Computed values

| crystal | system | theory | remark | a$_{iso}$(¹¹B) [MHz] | b(¹¹B) (A∥ = a + 2b) [MHz] |
|---|---|---|---|---|---|
| hexagonal BN | $\mathrm{B_{N}}$, at the measured lattice, charge -1, spin 1/2, about C3v symmetry, nucleus: B with 2 N at 1.46 Å and 1 B at 1.57 Å, 1.57 Å from the atom with the most spin, mean of 3 alike | r²SCAN on HSE06 geometries | in a test radical the isotropic part was over 25% off the all-electron value | -13.3 | 5.44 |